crystal	space group	theory	modulus of rigidity (G) [GPa]	E-modulus [GPa]	Poisson's ratio (μ)	crystallographic density D_x [g/cm3]	bulk modulus [GPa]	universal anisotropy index A^U
orthorhombic YNiGaAl₃	Cmcm, orthorhombic	r²SCAN	63.6	157	0.23	4.86	98.4	0.37
orthorhombic ScHfGa₂	Amm2, orthorhombic	r²SCAN	66.0	164	0.24	7.89	107	0.92
Cs2AgP	Cmcm	r2SCAN+rVV10	8.3	22.1	0.34	4.97	22.2	3.7
rhombohedral Sc₄CuAgAu₂	R3̄m, rhombohedral	r²SCAN	41.1	109	0.33	8.18	105	0.49
tetragonal Sc₂CuGa₈	P4/mmm, tetragonal	r²SCAN	36.8	96.6	0.31	6.42	84.9	0.17
monoclinic Na₂Cd(SO₄)₂	C2/c, monoclinic	r²SCAN	25.5	65.0	0.27	3.60	45.6	0.75
monoclinic Ca₂Pd₃Bi₂	C2/m, monoclinic	r²SCAN	18.1	49.9	0.38	8.41	68.4	1.3
tetragonal Ba₂AgZn₄In₃	P4̄m2, tetragonal	r²SCAN	19.7	51.9	0.32	6.56	46.9	0.48